Q: What does LAK on r2SCAN geometries give for an O atom (bonded to 1 In, 1 Ga and 1 Zn; 3.47 Å from the defect) at interstitial H (charge -1; as a hydroxyl; nearest metals Ga at 2.4 Å, Ga at 2.5 Å, Zn at 2.5 Å, Ga at 2.6 Å and In at 2.7 Å) in amorphous InGaZnO4 (cooled at 3 K/ps) (remark: such values missed their lab check; a learned potential made the glass; metals trap two of the electrons, and in HSE06 such forms are almost never as stable as charge +1; includes a lasting rearrangement of the glass)?
A: The quadrupole coupling C_Q of ¹⁷O is -4.38 MHz.

Q: What does r2SCAN with semicore states give for an O atom (bonded to 1 In, 1 Ga and 1 Zn at 1.85 to 2.15 Å) in amorphous phase of In-Ga-Zn-O with 4:2:3 cation stoichiometry (defect-free, quenched sample 6) (remark: such values missed their lab check; a learned potential made the glass)?
A: The quadrupole coupling C_Q of ¹⁷O is 3.79 MHz.